Computed values

Crystal  System  Method  Remark  Result
In-Zn-O in the amorphous phase (In:Zn at. ratio 1:1)  O atom (neighbours Zn at 1.93 Å (which has 4 O), In at 2.07 Å (6 O), In at 2.08 Å (6 O), In at 2.29 Å (6 O)), quenched sample no. 7, free of defects, convolved with a 1 eV broadening function, energies calibrated on the observed peak of ZnO  LAK with a full core hole on r2SCAN geometries  not checked against measurements; a learned potential made the glass  O K-edge absorption intensity at the top of peak 1 of 4 (as a cross section) 0.70 Mb; O K-edge XAS peak cross-section (peak 2 of 4) 1.14 Mb; O K-edge NEXAFS cross section at the 3rd of 4 maxima 0.59 Mb; oxygen K-edge X-ray absorption cross section at peak 4 of 4 0.54 Mb
In-Zn-O in the amorphous phase (In:Zn at. ratio 5:1)  O atom (neighbours Zn at 1.98 Å (which has 4 O), In at 2.14 Å (5 O), In at 2.15 Å (6 O), In at 2.39 Å (5 O)), quenched sample no. 3, free of defects, convolved with a 1 eV broadening function, energies calibrated on the observed peak of ZnO  r2SCAN with a full core hole  not checked against measurements; a learned potential made the glass  O K-edge absorption intensity at the top of peak 1 of 4 (as a cross section) 0.80 Mb; O K-edge XAS peak cross-section (peak 2 of 4) 0.82 Mb; O K-edge NEXAFS cross section at the 3rd of 4 maxima 0.74 Mb; oxygen K-edge X-ray absorption cross section at peak 4 of 4 0.46 Mb
amorphous In-Zn oxide (In:Zn = 2:1)  O atom (neighbours In at 2.12 Å (which has 5 O), In at 2.15 Å (6 O), In at 2.39 Å (6 O), In at 2.40 Å (6 O)), defect-free, quenched sample 2, 1 eV broadening, energy scale calibrated to ZnO's measured peak  r2SCAN with half a core hole  not checked against measurements; a learned potential made the glass  O K-edge absorption intensity at the top of peak 1 of 2 (as a cross section) 1.66 Mb; O K-edge XAS peak cross-section (peak 2 of 2) 0.78 Mb
In-Zn-O in the amorphous phase (In:Zn at. ratio 1:2)  O atom (neighbours Zn at 2.05 Å (which has 4 O), In at 2.19 Å (5 O), In at 2.22 Å (6 O), In at 2.30 Å (5 O), Zn at 2.33 Å (5 O)), quenched sample no. 1, free of defects, convolved with a 1 eV broadening function, energies calibrated on the observed peak of ZnO  r2SCAN with half a core hole  not checked against measurements; a learned potential made the glass  O K-edge absorption intensity at the top of peak 1 of 3 (as a cross section) 1.28 Mb; O K-edge XAS peak cross-section (peak 2 of 3) 0.80 Mb; O K-edge NEXAFS cross section at the 3rd of 3 maxima 0.75 Mb
amorphous InGaZnO4 (cooled at 270 K/ps)  O atom (neighbours Ga at 1.91 Å (which has 4 O), In at 2.17 Å (6 O), In at 2.20 Å (5 O), In at 2.27 Å (6 O)), defect-free, quenched sample 6, 1 eV broadening, energy scale calibrated to ZnO's measured peak  r2SCAN with a full core hole  not checked against measurements; a learned potential made the glass  O K-edge absorption intensity at the top of peak 1 of 4 (as a cross section) 1.44 Mb; O K-edge XAS peak cross-section (peak 2 of 4) 0.56 Mb; O K-edge NEXAFS cross section at the 3rd of 4 maxima 0.87 Mb; oxygen K-edge X-ray absorption cross section at peak 4 of 4 0.72 Mb
amorphous In-Ga oxide (In:Ga = 1:1)  O atom (neighbours Ga at 1.86 Å (which has 4 O), Ga at 1.90 Å (5 O), In at 2.10 Å (6 O)), defect-free, quenched sample 7, 1 eV broadening, energy scale calibrated to ZnO's measured peak  r2SCAN with a full core hole  not checked against measurements; a learned potential made the glass  O K-edge absorption intensity at the top of peak 1 of 2 (as a cross section) 1.03 Mb; O K-edge XAS peak cross-section (peak 2 of 2) 1.14 Mb
amorphous InGaZnO_x (In/Ga/Zn molar ratio 3/1/2)  O atom (neighbours Ga at 1.88 Å (which has 4 O), Zn at 1.94 Å (4 O), In at 2.13 Å (5 O), In at 2.39 Å (6 O)), quenched sample no. 5, free of defects, convolved with a 1 eV broadening function, energies calibrated on the observed peak of ZnO  LAK with a full core hole on r2SCAN geometries  not checked against measurements; a learned potential made the glass  O K-edge absorption intensity at the top of peak 1 of 2 (as a cross section) 1.14 Mb; O K-edge XAS peak cross-section (peak 2 of 2) 0.80 Mb
amorphous In-Ga oxide (In:Ga = 1:2)  O atom (neighbours In at 1.99 Å (which has 4 O), In at 2.02 Å (5 O), Ga at 2.05 Å (5 O); 2.85 Å from the defect) at an O vacancy (charge +2; the missing O was bonded to 1 In and 2 Ga; nearest metals Ga at 2.4 Å, In at 2.5 Å, Ga at 2.5 Å, In at 3.1 Å and Ga at 3.6 Å), 1 eV broadening, energy scale calibrated to ZnO's measured peak  r2SCAN with a full core hole  not checked against measurements; a learned potential made the glass; includes a lasting rearrangement of the glass  O K-edge absorption intensity at the top of peak 1 of 5 (as a cross section) 0.69 Mb; O K-edge XAS peak cross-section (peak 2 of 5) 0.59 Mb; O K-edge NEXAFS cross section at the 3rd of 5 maxima 0.59 Mb; oxygen K-edge X-ray absorption cross section at peak 4 of 5 0.63 Mb; oxygen K-edge X-ray absorption cross section at peak 5 of 5 0.64 Mb
amorphous In-Ga-Zn oxide (In:Ga:Zn = 1:2:1)  O atom (neighbours Ga at 1.85 Å (which has 4 O), Ga at 1.95 Å (4 O), Ga at 1.97 Å (4 O); 2.09 Å from the defect) at an O vacancy (charge +2; the missing O was bonded to 2 Ga and 1 Zn; nearest metals Ga at 1.9 Å, Zn at 2.3 Å, Ga at 2.6 Å, Zn at 3.2 Å and Zn at 3.2 Å), 1 eV broadening, energy scale calibrated to ZnO's measured peak  r2SCAN with half a core hole  not checked against measurements; a learned potential made the glass  O K-edge absorption intensity at the top of peak 1 of 4 (as a cross section) 1.22 Mb; O K-edge XAS peak cross-section (peak 2 of 4) 1.01 Mb; O K-edge NEXAFS cross section at the 3rd of 4 maxima 0.80 Mb; oxygen K-edge X-ray absorption cross section at peak 4 of 4 0.52 Mb
amorphous In-Ga-Zn oxide (In:Ga:Zn = 1:4:1)  O atom (of a hydroxyl; neighbours Ga at 1.83 Å (which has 4 O), Zn at 2.01 Å (5 O); H at 1.008 Å; 1.01 Å from the defect) at interstitial H (charge +1; as a hydroxyl; nearest metals Ga at 2.3 Å, Ga at 2.4 Å, Zn at 2.5 Å, Zn at 2.6 Å and Ga at 3.1 Å), 1 eV broadening, energy scale calibrated to ZnO's measured peak  r2SCAN with half a core hole  not checked against measurements; a learned potential made the glass  O K-edge absorption intensity at the top of peak 1 of 3 (as a cross section) 1.24 Mb; O K-edge XAS peak cross-section (peak 2 of 3) 1.19 Mb; O K-edge NEXAFS cross section at the 3rd of 3 maxima 0.65 Mb
In-Zn-O in the amorphous phase (In:Zn at. ratio 1:5)  O atom (of a hydroxyl; neighbours Zn at 1.99 Å (which has 4 O), Zn at 2.00 Å (4 O), Zn at 2.08 Å (4 O); H at 0.977 Å; 0.98 Å from the defect) at interstitial H (charge +1; as a hydroxyl; nearest metals Zn at 2.5 Å, Zn at 2.5 Å, Zn at 2.5 Å, Zn at 2.6 Å and Zn at 2.7 Å), 1 eV smearing, energy calibration from the experimental ZnO peak position  r2SCAN with half a core hole  not checked against measurements; a learned potential made the glass  O K-edge absorption intensity at the top of peak 1 of 3 (as a cross section) 0.99 Mb; O K-edge XAS peak cross-section (peak 2 of 3) 1.33 Mb; O K-edge NEXAFS cross section at the 3rd of 3 maxima 0.72 Mb
Ga-Zn-O in the amorphous phase (Ga:Zn at. ratio 5:1)  O atom (neighbours Ga at 1.85 Å (which has 4 O), Ga at 1.89 Å (5 O), Ga at 2.06 Å (6 O)), quenched sample no. 6, free of defects, convolved with a 1 eV broadening function, energies calibrated on the observed peak of ZnO  r2SCAN with a full core hole  not checked against measurements; a learned potential made the glass  O K-edge absorption intensity at the top of peak 1 of 4 (as a cross section) 1.16 Mb; O K-edge XAS peak cross-section (peak 2 of 4) 0.91 Mb; O K-edge NEXAFS cross section at the 3rd of 4 maxima 0.57 Mb; oxygen K-edge X-ray absorption cross section at peak 4 of 4 0.55 Mb
Ga-Zn-O in the amorphous phase (Ga:Zn at. ratio 2:1)  O atom (neighbours Ga at 1.84 Å (which has 4 O), Ga at 1.89 Å (3 O), Zn at 2.05 Å (4 O); 2.44 Å from the defect) at an O vacancy (charge 0; the missing O was bonded to 2 Ga and 1 Zn; nearest metals Ga at 1.4 Å, Ga at 1.7 Å, Zn at 2.1 Å, Ga at 3.5 Å and Ga at 3.8 Å), 1 eV smearing, energy calibration from the experimental ZnO peak position  LAK with a full core hole on r2SCAN geometries  not checked against measurements; a learned potential made the glass  O K-edge absorption intensity at the top of peak 1 of 3 (as a cross section) 1.16 Mb; O K-edge XAS peak cross-section (peak 2 of 3) 0.80 Mb; O K-edge NEXAFS cross section at the 3rd of 3 maxima 0.50 Mb
In-Ga-O in the amorphous phase (In:Ga at. ratio 3:1)  O atom (neighbours Ga at 1.91 Å (which has 4 O), Ga at 2.07 Å (5 O), In at 2.23 Å (5 O), In at 2.24 Å (7 O)), quenched sample no. 5, free of defects, convolved with a 1 eV broadening function, energies calibrated on the observed peak of ZnO  LAK with a full core hole on r2SCAN geometries  not checked against measurements; a learned potential made the glass  O K-edge absorption intensity at the top of peak 1 of 3 (as a cross section) 1.32 Mb; O K-edge XAS peak cross-section (peak 2 of 3) 0.66 Mb; O K-edge NEXAFS cross section at the 3rd of 3 maxima 0.66 Mb
Ga-Zn-O in the amorphous phase (Ga:Zn at. ratio 1:1)  O atom (neighbours Ga at 1.83 Å (which has 4 O), Zn at 1.92 Å (4 O), Zn at 2.00 Å (3 O); 3.23 Å from the defect) at an O vacancy (charge 0; the missing O was bonded to 4 Zn; nearest metals Zn at 1.8 Å, Zn at 1.8 Å, Zn at 1.9 Å, Zn at 3.0 Å and Ga at 3.3 Å), 1 eV smearing, energy calibration from the experimental ZnO peak position  r2SCAN with half a core hole  not checked against measurements; a learned potential made the glass  O K-edge absorption intensity at the top of peak 1 of 3 (as a cross section) 0.93 Mb; O K-edge XAS peak cross-section (peak 2 of 3) 0.83 Mb; O K-edge NEXAFS cross section at the 3rd of 3 maxima 0.61 Mb
amorphous-phase Ga2O3  O atom (neighbours Ga at 1.83 Å (which has 4 O), Ga at 1.94 Å (5 O), Ga at 2.09 Å (5 O); 1.63 Å from the defect) at an O vacancy (charge +2; the missing O was bonded to 3 Ga; nearest metals Ga at 1.9 Å, Ga at 1.9 Å, Ga at 2.0 Å, Ga at 3.1 Å and Ga at 3.2 Å), 1 eV smearing, energy calibration from the experimental ZnO peak position  r2SCAN with half a core hole  not checked against measurements; a learned potential made the glass  O K-edge absorption intensity at the top of peak 1 of 2 (as a cross section) 1.56 Mb; O K-edge XAS peak cross-section (peak 2 of 2) 0.53 Mb
In-Ga-O in the amorphous phase (In:Ga at. ratio 1:5)  O atom (neighbours Ga at 1.84 Å (which has 4 O), Ga at 1.90 Å (5 O), In at 2.13 Å (5 O)), quenched sample no. 5, free of defects, convolved with a 1 eV broadening function, energies calibrated on the observed peak of ZnO  r2SCAN with half a core hole  not checked against measurements; a learned potential made the glass  σ_abs at the only O K-edge peak 1.20 Mb
amorphous Ga-Zn oxide (Ga:Zn = 1:2)  O atom (neighbours Ga at 1.83 Å (which has 4 O), Zn at 1.88 Å (4 O), Zn at 1.92 Å (4 O); 3.75 Å from the defect) at an O vacancy (charge +2; the missing O was bonded to 1 Ga and 2 Zn; nearest metals Zn at 2.4 Å, Ga at 2.4 Å, Zn at 3.0 Å, Zn at 3.2 Å and Zn at 3.5 Å), 1 eV broadening, energy scale calibrated to ZnO's measured peak  r2SCAN with a full core hole  not checked against measurements; a learned potential made the glass  O K-edge absorption intensity at the top of peak 1 of 3 (as a cross section) 1.16 Mb; O K-edge XAS peak cross-section (peak 2 of 3) 0.71 Mb; O K-edge NEXAFS cross section at the 3rd of 3 maxima 0.43 Mb
amorphous InGaZnO_x (In/Ga/Zn molar ratio 5/1/6)  O atom (neighbours Zn at 1.95 Å (which has 4 O), Zn at 2.18 Å (5 O), Zn at 2.21 Å (5 O), In at 2.29 Å (6 O)), quenched sample no. 5, free of defects, convolved with a 1 eV broadening function, energies calibrated on the observed peak of ZnO  r2SCAN with half a core hole  not checked against measurements; a learned potential made the glass  O K-edge absorption intensity at the top of peak 1 of 4 (as a cross section) 1.03 Mb; O K-edge XAS peak cross-section (peak 2 of 4) 1.10 Mb; O K-edge NEXAFS cross section at the 3rd of 4 maxima 0.89 Mb; oxygen K-edge X-ray absorption cross section at peak 4 of 4 0.39 Mb
amorphous-phase In2O3  O atom (neighbours In at 2.12 Å (which has 6 O), In at 2.15 Å (6 O), In at 2.21 Å (6 O)), quenched sample no. 5, free of defects, convolved with a 1 eV broadening function, energies calibrated on the observed peak of ZnO  r2SCAN with half a core hole  not checked against measurements; a learned potential made the glass  O K-edge absorption intensity at the top of peak 1 of 2 (as a cross section) 1.38 Mb; O K-edge XAS peak cross-section (peak 2 of 2) 0.88 Mb
amorphous InGaZnO_x (In/Ga/Zn molar ratio 2/1/3)  mean spectrum of 8 random O atoms, quenched sample no. 5, free of defects, convolved with a 1 eV broadening function, energies calibrated on the observed peak of ZnO  LAK with a full core hole on r2SCAN geometries  not checked against measurements; a learned potential made the glass  σ_abs at the only O K-edge peak 0.98 Mb
amorphous InGaZnO_x (In/Ga/Zn molar ratio 1/3/2)  O atom (neighbours Ga at 1.84 Å (which has 4 O), Ga at 1.88 Å (5 O), In at 2.17 Å (5 O)), quenched sample no. 7, free of defects, convolved with a 1 eV broadening function, energies calibrated on the observed peak of ZnO  r2SCAN with half a core hole  not checked against measurements; a learned potential made the glass  O K-edge absorption intensity at the top of peak 1 of 4 (as a cross section) 0.99 Mb; O K-edge XAS peak cross-section (peak 2 of 4) 1.29 Mb; O K-edge NEXAFS cross section at the 3rd of 4 maxima 0.84 Mb; oxygen K-edge X-ray absorption cross section at peak 4 of 4 0.44 Mb
amorphous InGaZnO_x (In/Ga/Zn molar ratio 2/3/1)  O atom (neighbours Ga at 1.85 Å (which has 4 O), Zn at 2.11 Å (5 O), In at 2.13 Å (6 O), In at 2.24 Å (6 O)), quenched sample no. 3, free of defects, convolved with a 1 eV broadening function, energies calibrated on the observed peak of ZnO  LAK with a full core hole on r2SCAN geometries  not checked against measurements; a learned potential made the glass  O K-edge absorption intensity at the top of peak 1 of 2 (as a cross section) 1.09 Mb; O K-edge XAS peak cross-section (peak 2 of 2) 0.78 Mb
In-Zn-O in the amorphous phase (In:Zn at. ratio 1:3)  O atom (neighbours Zn at 1.95 Å (which has 4 O), Zn at 1.96 Å (4 O), In at 2.10 Å (5 O), Zn at 2.14 Å (4 O)), quenched sample no. 6, free of defects, convolved with a 1 eV broadening function, energies calibrated on the observed peak of ZnO  r2SCAN with a full core hole  not checked against measurements; a learned potential made the glass  O K-edge absorption intensity at the top of peak 1 of 3 (as a cross section) 0.89 Mb; O K-edge XAS peak cross-section (peak 2 of 3) 0.89 Mb; O K-edge NEXAFS cross section at the 3rd of 3 maxima 0.64 Mb